First-principles data

| Formula | Case | Method | Remark | Thermochemical threshold energy at 0 K [eV] |
|---|---|---|---|---|
| gas-phase dissociative electron attachment e⁻ + SeH(NEtMe) → Se(NEtMe)⁻ + H | - | CCSD(T)//ωB97X-D3(BJ) | not checked against measurements | 1.22 |
| gas-phase dissociative ionization e⁻ + Zn(iPr) → Zn⁺ + iPr + 2 e⁻ | - | r2SCAN-D4//ωB97X-D3(BJ) | not checked against measurements | 9.76 |
| the gas-phase ion-pair formation e⁻ + IrClBr2 → IrBr2⁺ + Cl⁻ + e⁻ | - | PBE0-D3(BJ)//ωB97X-D3(BJ) | not checked against measurements; a ground state's spin is unsure | 8.56 |
| the gas-phase dissociative ionization e⁻ + WPhCl5 → WCl5 + Ph⁺ + 2 e⁻ | - | r2SCAN-D4//ωB97X-D3(BJ) | not checked against measurements | 9.76 |
| EI fragmentation CoF(OH) + e⁻ → [OH]⁺ + CoF + 2e⁻ (gas phase) | - | r2SCAN-D4//ωB97X-D3(BJ) | not checked against measurements; a ground state's spin is unsure | 17.30 |
| gas-phase ion-pair formation e⁻ + GeCl3(OPh) → GeCl2(OPh)⁺ + Cl⁻ + e⁻ | - | B2GP-PLYP-D3(BJ)//ωB97X-D3(BJ) | not checked against measurements | 8.26 |
| process e⁻ + CrO2(NH2)2 → CrO2(NH2)⁻ + NH2 (DEA, gas phase) | - | ωB97M-V//ωB97X-D3(BJ) | not checked against measurements; unsure, as CCSD(T) disagrees; the double hybrid and the other functionals disagree; a structure keeps a stray imaginary mode | 0.13 |
| Cl atom elimination from NbFCl2 upon gas-phase electron capture to leave the NbFCl⁻ anion | - | r2SCAN-D4//ωB97X-D3(BJ) | not checked against measurements; a ground state's spin is unsure | 3.67 |
| appearance of F⁺ from gaseous TiHF under electron impact (co-products: TiH + 2 e⁻) | - | B2GP-PLYP-D3(BJ)//ωB97X-D3(BJ) | not checked against measurements | 23.73 |
| the gas-phase dissociative ionization e⁻ + GeCl3(OAc) → GeCl2(OAc) + Cl⁺ + 2 e⁻ | - | PBE0-D3(BJ)//ωB97X-D3(BJ) | not checked against measurements | 16.67 |
| appearance of Cl⁺ from gaseous NbCl2 under electron impact (co-products: NbCl + 2 e⁻) | - | B2GP-PLYP-D3(BJ)//ωB97X-D3(BJ) | not checked against measurements | 18.00 |
| the gas-phase dissociative electron attachment e⁻ + C6F14 → n-C4F9⁻ + C2F5 | parent molecule: perfluorohexane | ωB97M-V//ωB97X-D3(BJ) | not checked against measurements | 1.57 |